Computed values

r2SCAN predicts that the Rb₃GdSc₂O₆ (0001) surface (space group P6₃/mcm, #193) has an ionization energy of 1.10 eV.
r2SCAN gives alpha-TeO₂ an electron self-trapping energy of 0.48 eV and a depth of the self-trapped electron's level of 2.58 eV.
the study of adsorption in HSE06+D4 (starting from r2SCAN+rVV10's structures) predicts that the cubic CuIr₂S₄ (100) surface (remark: on one of two sides that nearly tie) has an adsorption energy of S by HSE06+D4 of -0.20 eV and an adsorption energy of H less that of S by HSE06+D4 of -0.93 eV.
r2SCAN predicts that KIr₂B₂ (space group I4/mmm, #139) has a magnetic moment of 0.00 μB per atom.
r2SCAN predicts that the SrNd₂Ga₂O₇ (100) surface (space group P1, #1) (remark: may be polar) has a surface energy of 1.24 J/m².
r2SCAN predicts that the Ag₂HgSiSeS₃ (010) surface (space group Cm, #8) has an adsorption energy of whole H2 in r2SCAN of -0.06 eV.
r2SCAN predicts that Nd₃InB₂₄ (space group Im3̄m, #229) has a formation energy of -0.38 eV per atom.
r2SCAN predicts that Tm₄RhIn (space group F4̄3m, #216) has a volume of 25.0 Å³ per atom.
r2SCAN predicts that TiNb3Al8 (space group P4/mmm) has a formation energy of -0.44 eV per atom.
r2SCAN+U predicts that α-Cu₂As₂O₇ has a formation energy of -1.21 eV per atom.
r2SCAN predicts that the (110) surface of Mg2VB5 (space group Cmcm) has a surface energy of 2.22 J/m².
r2SCANh predicts that La₇Cu₈RhO₁₆ (space group P1̄, #2) has a magnetic moment of 0.00 μB per atom.